Simulation summary

Compound	Case	Method	Remark	Result
reaction Ru(cod)(CO)3* → Ru(cod)(CO)2* + CO* on Ru(0001)	cod: 1,5-cyclooctadiene	rev-vdW-DF2	this method missed its lab check; a ligand is bound by another atom than usual; the saddle is mainly another motion than the bond's breaking	energy barrier for the surface reaction from the adsorbed initial state 0.06 eV
the reaction HCl* → Cl* + H* on Mo(110) precovered with 8.9 Cl per nm²	1.12 nm² cell	RPBE//rev-vdW-DF2	the barrier may be too high, as the path starts above the reactants' lowest state; the layer rearranges into a higher form than its reference, and a lower one may exist	energy barrier for the surface reaction from the adsorbed initial state 1.34 eV; transition-state level on the energy profile, with the gas-phase reactant as zero 1.41 eV